First-principles data

We ran r2SCAN+rVV10 on H2 adsorbed on a full inhibitor layer of acetylacetone (enol) (bound by Hacac + OH* → C5H7O2* + H2O; 3.3 per nm²) on a-HfO2 slab with 6.7 surface OH per nm² (1.19 nm² of surface per supercell) (remark: one patch of a glass that a learned potential made) and found that its change in the cell's dipole moment on adsorption (positive if its positive end points outward) is 0.01 e Å, its zero-point correction to the adsorption energy is 0.09 eV and its harmonic entropy of adsorption (250 °C, 1 bar) is -92 J/(mol K). We ran r2SCAN with spin–orbit coupling + Boltzmann transport with a constant mean free path on hexagonal Li2Pd intermetallic in P6/mmm (r2SCAN-relaxed structure) (remark: not checked against measurements; the lattice has imaginary phonons at 295 K in one or more functionals) and found that its transverse orbital magnetoresistance Δρ/ρ (averaged over three axes, with field times mean free path at 100 T nm) is 0.33 %, its transverse orbital magnetoresistance Δρ/ρ (averaged over three axes, with field times mean free path at 1000 T nm) is 17 %, its longitudinal orbital magnetoresistance Δρ/ρ (averaged over three axes, with field times mean free path at 100 T nm) is 0.14 % and its longitudinal orbital magnetoresistance Δρ/ρ (averaged over three axes, with field times mean free path at 1000 T nm) is 6.8 %. We ran RPBE ΔSCF on r2SCAN+rVV10 geometries on a surface Al atom (bonded to 6 Ni and 4 Al, and to F of the adsorbate; 0.1 Å above the adsorbate-free surface's top heavy atom; Al-Ni 2.46 to 2.65 Å, Al-Al 2.75 to 2.99 Å, Al-adsorbate F 1.87 Å; one of 2 alike) beside reacted SF6 (split into F3S (on Ni) and 3 × F (on Al)) on clean (110)-oriented NiAl surface (1.08 nm⁻² coverage) (remark: its lab check passed, but had no case like this; its calibration, in a metal, may not carry over; other products may be lower) and found that its core-level Al 2p3/2 binding energy (from the Fermi level, calibrated to one measured line) is 72.93 eV. We ran r2SCAN on r2SCAN+rVV10 geometries on wurtzite AlN with B replacing Al at the 180° domain wall on (21-30) (IDB* wall with kinks 2½ cells apart that move as it steps, under +2% biaxial strain transverse to the polar axis, one defect of charge 0 per 82 Å² of wall) (remark: not checked against measurements) and found that its binding energy to the wall (positive if they attract) is 0.153 eV and its size of its energy difference between the two domains is 0.000 eV. When the reaction GaCl3(g) + H* → GaCl2* + HCl(g) (exchange with a surface group; the two bonds swap partners) at a surface Si atom on Si(001) surface with a 2×1 surface unit cell and H termination (slab model with a 2.36 nm² lateral cell) is calculated with transition-state theory on ωB97M-V//r2SCAN+rVV10 (remark: not checked against measurements), the log10 of the rate constant of crossing the barrier in s⁻¹ (from the adsorbed state, 800 °C) is 6.4 and the log10 of the rate constant of crossing the barrier in s⁻¹ (from the adsorbed state, 1000 °C) is 7.5. We ran ωB97M-V//ωB97X-D3(BJ) on the gas-phase dissociative ionization e⁻ + MoCl2(NCMe) → MoCl(NCMe) + Cl⁺ + 2 e⁻ (NCMe: acetonitrile) (remark: not checked against measurements; a ground state's spin is unsure) and found that its thermochemical threshold energy at 0 K is 17.19 eV. When the gas-phase reaction HfI4 + SiF(OH)(OSiH3)2 → Hf(OSiF(OSiH3)2)I3 + HI (second reactant: a molecular model of a silanol beside a fluoride; surface modeled: silica) is calculated with transition-state theory with Eckart tunneling on ωB97M-V//ωB97X-D3(BJ) (remark: not checked against measurements; another of the model's groups binds in the highest saddle, which may lie too low), the log10 of the reaction probability per collision (100 °C, high-pressure limit) is -7.0, the log10 of the reaction probability per collision (200 °C, high-pressure limit) is -7.1, the log10 of the reaction probability per collision (300 °C, high-pressure limit) is -7.1 and the log10 of the reaction probability per collision (400 °C, high-pressure limit) is -7.1. When an O atom (bonded to 1 Ga and 2 Zn; 2.77 Å from the defect) at an O vacancy (charge +2; the missing O was bonded to 2 Ga and 2 Zn; nearest metals Ga at 1.8 Å, Ga at 2.4 Å, Zn at 2.5 Å, Zn at 2.8 Å and Zn at 2.8 Å) in amorphous gallium-zinc oxide (1:1 Ga:Zn) is calculated with HSE06 on r2SCAN geometries (remark: such values missed their lab check; a learned potential made the glass; includes a lasting rearrangement of the glass), the quadrupole coupling C_Q of ¹⁷O is 5.44 MHz. We ran r2SCAN+rVV10 on the (21-30)-plane 180° domain wall of wz-Al0.833Y0.167N (IDB* wall with one kink per 2.5 unit cells, moving by kink propagation, one random alloy configuration with 216 sites) (remark: not checked against measurements; a lower form on the path isn't counted) and found that its wall energy is 239 mJ/m². We ran HISS on V_O in a-In-Ga-Zn-O (In:Ga:Zn = 5:1:6) (remark: a learned potential made the glass; not checked against measurements; some of its traps are shallow in r2SCAN, and may ionise in a larger cell) and found that its standard deviation over samples of the transition level (+2/0, between each charge's most stable site) is 0.13 eV. We ran ωB97M-V/SMD//B3LYP-D4 on the wet-etch step in which aqueous HF2⁻ breaks the Si-O bond of the SiO2 cluster model Si(OSiH3)2(OCH3)-OSiH3 (3 additional explicit H₂O, etchant at 1 mol L⁻¹, associative reaction path) (remark: this method missed its lab check) and found that its electronic energy of the reactant complex relative to the separated reactants is -33.2 kJ/mol, its electronic energy of the first transition state relative to the separated reactants (Si-F forms) is -23.9 kJ/mol, its electronic energy of the intermediate relative to the separated reactants (adduct) is -49.5 kJ/mol, its electronic energy of the second transition state relative to the separated reactants (Si-O breaks and H transfer) is -20.5 kJ/mol and its electronic energy of the product complex relative to the separated reactants is -70.6 kJ/mol. When N on O's site in amorphous InGaZnO4 (at an O site originally bonded to Ga at 1.89 Å, Zn at 1.95 Å, In at 2.12 Å) is calculated with HSE06 (relaxed in HSE06) (remark: a learned potential made the glass; not checked against measurements, and a related check on crystals missed; the RPA puts such levels lower in energy; one site in one model; includes a lasting rearrangement of the glass), the transition level below conduction band (+1/-1) is 0.95 eV.